{"formula": "Ru5Co3", "sg": "P3m1", "xc": "DFT-PBEsol", "V/N [Å^3/atom]": 12.3}
{"formula": "Ba2MgP2", "sg": "Cmc21", "case": "(100) face, 4.4 Å film", "xc": "DFT-r2SCAN", "E_surf [J/m2]": 0.61}
{"formula": "Fe2RhPd", "sg": "P4/mmm", "xc": "DFT-r2SCAN", "cell parameter a [Å]": 2.799, "unit-cell parameter c [Å]": 6.889}
{"formula": "ordered Sr0.5Ca0.5InAlTe2Se2", "sg": "P2", "xc": "DFT-r2SCAN", "calculated energy gap [eV]": 1.35}
{"formula": "rock salt HgPo", "xc": "OFR2", "density of states within about 0.4 eV of the Fermi energy [states/eV per atom]": 0.556}
{"formula": "Hf5Ga3", "sg": "P63/mcm", "xc": "optB88-vdW", "density of states within about 0.4 eV of the Fermi energy [states/eV per atom]": 0.734}
{"formula": "NiCu2Al2", "sg": "Cm", "xc": "WC", "remark": "doubtful: it includes the strain energy of another functional's geometry", "heat of formation [eV per atom]": -0.33}
{"formula": "BeZnGe2As4", "sg": "I-4", "case": "(100) face, 8.3 Å film", "xc": "DFT-PBEsol", "calculated energy gap [eV]": 0.21}